{"compound": "Sc5Si3", "space_group": "#193", "method": "r2SCAN", "spin polarisation of the current, negative for the minority spin [%]": 0.0, "lowest plasma frequency of any direction [eV]": 1.71, "highest plasma frequency of any direction [eV]": 1.83, "resistivity times mean free path [10⁻¹⁶ Ω m²]": 32.7, "resistivity times mean free path, along the best axis [10⁻¹⁶ Ω m²]": 31.2, "resistivity times mean free path, along the worst axis [10⁻¹⁶ Ω m²]": 33.5}